DFT results

Within r2SCAN+U, Sr3Co2O4Cl2 (I4/mmm) is found to have a constant-volume heat capacity at 50 K of 53 J/(mol K), a constant-volume heat capacity at 100 K of 139 J/(mol K), a constant-volume heat capacity at 200 K of 214 J/(mol K), a constant-volume heat capacity at 298 K of 242 J/(mol K), a constant-volume heat capacity at 600 K of 265 J/(mol K) and a constant-volume heat capacity at 1000 K of 271 J/(mol K).

Within r2SCAN+rVV10, AgOCN (P21/m) is found to have a constant-volume heat capacity at 50 K of 30.8 J/(mol K), a constant-volume heat capacity at 100 K of 46.8 J/(mol K), a constant-volume heat capacity at 200 K of 62.8 J/(mol K), a constant-volume heat capacity at 298 K of 71.6 J/(mol K), a constant-volume heat capacity at 600 K of 84.4 J/(mol K) and a constant-volume heat capacity at 1000 K of 91.6 J/(mol K).

Within r²SCAN, berthierite (FeSb2S4) (Pnma) is found to have a constant-volume heat capacity at 50 K of 53.2 J/(mol K), a constant-volume heat capacity at 100 K of 106.4 J/(mol K), a constant-volume heat capacity at 200 K of 149.8 J/(mol K), a constant-volume heat capacity at 298 K of 162.4 J/(mol K), a constant-volume heat capacity at 600 K of 171.5 J/(mol K) and a constant-volume heat capacity at 1000 K of 173.6 J/(mol K).